First-principles data

Crystal, System, Functional, Remark, Result
"hydroxylated monoclinic HfO2(001), with 7.6 bridging OH per nm²", "Hf atom (in C11H24HfN3; bonded to 3 N and 5 C, and to O of the surface) of reacted HfCp(NMe2)3 (turned into C11H24HfN3 (with H from the slab, on Hf and O)), coverage 0.95 per nm²", HSE06 ΔSCF on r²SCAN+rVV10 geometries, not checked against measurements; other products may be lower; less sure for a transition metal in a compound, Hf 4f7/2 core-electron binding energy shift (ΔCEBE) from Hf attached to 3 N and 5 C in gaseous (C5H5)Hf[N(CH3)2]3 1.44 eV
low-cristobalite SiO2(101) (single-silanol coverage: 4.9 nm⁻²), "band of the symmetric Hf-N stretch of N bonded to two C and Hf (mixed with the rock of CH3 bonded to N; symmetric N-C stretch of CH3 bonded to N; one mode per cell) at the reacting site after the step La-O-H* + Hf(NMe2)4 → La-O-Hf(NMe2)3* + HNMe2 (earlier: LaCp3 binds at O-H and loses Cp as CpH, then H2O replaces the grafted group's Cp with OH, releasing CpH (twice)), 1.6 nm² supercell", rev-vdW-DF2, "other bonds also changed, which the equation doesn't show; the product may have lower forms", avg. bond length (stretching bonds) 2.048 Å